First-principles data

fluorine-terminated m-ZrO2(-111) with a F surface density of 18.0 nm⁻², reaction Zr(hfac)3* + F* → Zr vacancy + ZrF(hfac)3(g) at a top Zr atom (originally bonded to 6 F; already out on the surface, 6.4 Å from its lattice site), after surface restructuring, in a cell of 1.33 nm² / HSE06-D3(BJ)//r²SCAN+rVV10 (remark: not checked against measurements; crowded by its periodic images; the surface has many rebuilt forms, and lower ones may exist; the surface is metastable, as it has a lower form) / energy change on desorption of the etch product: 2.92 eV